First-principles data

Ni(111)/rhombohedral oxyfluoride-structured YOF(0001) stack; r²SCAN+rVV10 with HSE06 band edges; n-SBH: 3.08 eV
Au(111)/Ga2O3(100) (β-gallia type) stack; r²SCAN+rVV10 with HSE06 band edges; n-SBH: 1.09 eV; vs experimental value: Au on Ga2O3 (β): Schottky barrier for electrons = 1.98 eV (C-V)
Mo(110) on BaO(100); r²SCAN+rVV10 with HSE06 band edges (remark: this method failed a lab check: a barrier's change between two metals on one substrate); n-SBH: 0.192 eV; p-SBH: 3.03 eV
Y2C(0001) on Li2O(111); r²SCAN+rVV10 with HSE06 band edges (remark: this method failed a lab check: a barrier's change between two metals on one substrate); n-SBH: 4.52 eV; p-SBH: 2.15 eV
Ag(001)/scheelite-structured HfGeO4(001) stack; r²SCAN+rVV10 with HSE06 band edges; n-SBH: 1.40 eV
P63/mmc AuSn(10-10) on F-43m BAs(110); r²SCAN+rVV10 with HSE06 band edges (remark: this method failed a lab check: a barrier's change between two metals on one substrate); n-SBH: 1.49 eV; p-SBH: 0.266 eV
Pm-3m ThTe(111) on P42/mnm TiO2(101); r²SCAN+rVV10 with HSE06 band edges (remark: this method failed a lab check: a barrier's change between two metals on one substrate); n-SBH: 0.444 eV; p-SBH: 2.93 eV
Pm-3m RuAl(100) on R-3m NaLuS2(10-14), fit 2; r²SCAN+rVV10 with HSE06 band edges (remark: this method failed a lab check: a barrier's change between two metals on one substrate); n-SBH: 1.08 eV; p-SBH: 2.17 eV
Ir(111)/rock salt-structured LiF(001) stack; r²SCAN+rVV10 with HSE06 band edges; n-SBH: 7.44 eV
VH2(110) on Sr2GeSe4(010); r²SCAN+rVV10 with HSE06 band edges (remark: this method failed a lab check: a barrier's change between two metals on one substrate); n-SBH: 0.442 eV; p-SBH: 2.19 eV
P4/mmm FePt(101) on P212121 BeO2H2(101); r²SCAN+rVV10 with HSE06 band edges (remark: this method failed a lab check: a barrier's change between two metals on one substrate); n-SBH: 2.49 eV; p-SBH: 5.11 eV
Al(100) on Sr3V2O8(0001), fit 2; r²SCAN+rVV10 with HSE06 band edges (remark: this method failed a lab check: a barrier's change between two metals on one substrate); n-SBH: 1.42 eV; p-SBH: 3.81 eV
Ti5Si3(0001) on TeO2(110); r²SCAN+rVV10 with HSE06 band edges (remark: this method failed a lab check: a barrier's change between two metals on one substrate); n-SBH: 1.29 eV; p-SBH: 2.83 eV
TiSi(210) on Lu2Ti2O7(100); r²SCAN+rVV10 with HSE06 band edges (remark: this method failed a lab check: a barrier's change between two metals on one substrate); n-SBH: 0.367 eV; p-SBH: 3.90 eV
Pm-3m ErMg(110) on P42/mnm TiO2(110); r²SCAN+rVV10 with HSE06 band edges (remark: this method failed a lab check: a barrier's change between two metals on one substrate; 4f levels left out); n-SBH: 0.352 eV; p-SBH: 3.02 eV
ErAs(100) on ZrOS(100); r²SCAN+rVV10 with HSE06 band edges (remark: this method failed a lab check: a barrier's change between two metals on one substrate; 4f levels left out); n-SBH: 1.45 eV; p-SBH: 2.03 eV